Calculated properties

With r2SCAN meta-GGA, we obtain for orthorhombic YCr₅Fe₇ (Imm2, #44) a nearest neighbours (Cr–Cr) of 2.35 Å, a nearest neighbours (Fe–Fe) of 2.39 Å, a nearest neighbours (Cr–Fe) of 2.48 Å and a nearest neighbours (Y–Fe) of 3.02 Å.

With r2SCAN meta-GGA, we obtain for PdAg2Al6 (Immm) a nearest neighbours (Pd–Al) of 2.54 Å and a nearest neighbours (Ag–Al) of 2.62 Å.

Calculations on hexagonal NaBaPdH₃ (P6₃/mmc, #194) with r2SCAN meta-GGA yield a nearest neighbours (Pd–H) of 1.73 Å, a nearest neighbours (Na–H) of 2.33 Å and a nearest neighbours (Ba–Pd) of 3.03 Å.

Calculations on tetragonal V₃WCr₄ (P4/mmm, #123) with r2SCAN meta-GGA yield a nearest neighbours (V–Cr) of 2.54 Å and a nearest neighbours (W–Cr) of 2.59 Å.